Simulation summary

[DFT-r2SCAN] AuCu₂Pt [Pmmm, no. 47]: Bader partial charge averaged over Pt sites = -0.46 e, Bader partial charge averaged over Cu sites = 0.38 e, Bader partial charge averaged over Au sites = -0.31 e
[DFT-r2SCAN] Fe3Pt2 [Fdd2]: Bader partial charge averaged over Fe sites = 0.63 e, Bader partial charge averaged over Pt sites = -0.94 e
[r²SCAN+rVV10] KNaRuCl6 [P-31c]: electron DOS mass mde = 11 mₑ, effective conduction band density of states (300 K) = 8.8e+20 cm^-3, energy difference from the first conduction band to the next with the same spin = 0.00 eV, mh = 26 mₑ, hole density-of-states effective mass = 10 mₑ, VB effective density of states at 300 K = 7.9e+20 cm^-3
[DFT-r2SCAN] TaCr₃S₈ [R3̄m, no. 166]: atomic volume = 18.9 A^3/atom
[DFT-r2SCAN] Pt₃Ge [Cmcm, no. 63]: ε″ (interband, 3 eV) = 14, ε″ (interband, 5 eV) = 7.9
[DFT-r2SCAN] Cd2Si(P2O7)2 [C2/c]: calculated smallest direct gap = 5.05 eV
[DFT-r2SCAN] Sn₃U [Pm3̄m, no. 221]: maximum sphere-projected spin moment = 2.49 μ_B
[DFT-r2SCAN] Be₂CaAs₂ [P3̄m1, no. 164]: magnitude of e²qQ/h at the Be site = 0.060 MHz, highest nuclear quadrupole resonance frequency of beryllium = 0.030 MHz, principal component of the electric field gradient at the arsenic site = -0.58 ×10²¹ V/m², EFG asymmetry (As) = 0.00, magnitude of e²qQ/h at the As site = 4.36 MHz, highest nuclear quadrupole resonance frequency of arsenic = 2.18 MHz
[DFT-r2SCAN] In₁₉Mg [P4/mmm, no. 123]: E_form = -0.01 eV per atom
[DFT-r2SCAN] In₃PtNb₁₂ [Pmmm, no. 47]: Nb–Nb nearest-neighbor distance = 2.47 Å, minimum niobium–platinum bond distance d_min = 2.89 Å, minimum niobium–indium bond distance d_min = 2.92 Å
[DFT-r2SCAN] ordered Mg₀.₅Zn₀.₅Pd [P4/mmm, no. 123]: CIELAB lightness = 81, CIELAB a* = 2, b* coordinate in CIELAB colour space = 8, C*ab = 9
[DFT-r2SCAN] SnZnTl₂F₆ [R3̄, no. 148]: calculated smallest same-k valence-to-conduction gap with SOC = 2.74 eV
[DFT-HSE06] W₂EuCsO₈ [C2/c, no. 15]: calculated smallest direct gap = 2.98 eV
[r²SCAN+U+rVV10] Cr(NH₃)₂HP₂O₇·3H₂O [P1̄, no. 2]: elastic stiffness C11 = 46.9 GPa, elastic stiffness C12 = 14.1 GPa, elastic stiffness C13 = 18.9 GPa, elastic stiffness C22 = 49.8 GPa, elastic stiffness C23 = 15.9 GPa, elastic stiffness C33 = 43.7 GPa
[r²SCAN+U] CoLi₃O₃ [P1̄, no. 2]: spacing between the uppermost valence band and the next one of like spin = 0.29 eV
[DFT-r2SCAN] CrRh5As [P4/mmm]: ωp = 4.11 eV, √⟨v_F²⟩ = 3.45 ×10⁵ m/s, ρ0λ product = 10.9 ×10⁻¹⁶ Ω m², min. plasma freq. = 3.33 eV, ħω_p (max) = 4.45 eV, resistivity scaling figure of merit ρλ for the best axis = 9.49 ×10⁻¹⁶ Ω m²